Calculated properties

Compound  Symmetry  Method  r2SCAN frequency of the lowest optical mode at Γ (negative values denote imaginary frequencies) [cm^-1]  r2SCAN wavenumber of the highest optical mode at Γ excluding the non-analytical term [cm^-1]  Minimum r2SCAN phonon frequency at cell-doubling zone-boundary points (negative if imaginary) [cm^-1]  r2SCAN most negative phonon frequency (0 if no imaginary modes) [cm^-1]  Upper limit of the r2SCAN phonon spectrum [cm^-1]  Centre of gravity of the r²SCAN vibrational density of states [cm^-1]
tetragonal Hf₂Si₃  P4̄m2, no. 115  r2SCAN, harmonic  89  405  49  0  426  226